Computed values

A (001)-oriented surface of ZnSnO₃ (zinc tin oxide) (space group C2/m) (17.6 Å slab) was studied in HSE06@PBE, where its IP equals 9.1 eV.